Simulation summary

Within a mean-field microkinetic model on RPBE//rev-vdW-DF2 (worse than guessing on published processes), rhodium thermal ALD on the Rh(100) surface by alternating Rh(acac)(CO)₂ and O₃ pulses (doses: 10 Pa for 2 s then 100 Pa for 10 s, with 5 s purges, acac: acetylacetonate) (remark: this model missed its lab check; the model has no sink for the precursor's carbon, so any that stays limits growth; saturation is unsure, as dense layers rebuild the surface; self-limited growth) is found to have a net Rh growth per cycle at 100 °C of 0.71 atoms/nm², a net Rh growth per cycle at 200 °C of 1.8 atoms/nm² and a net Rh growth per cycle at 300 °C of 1.8 atoms/nm².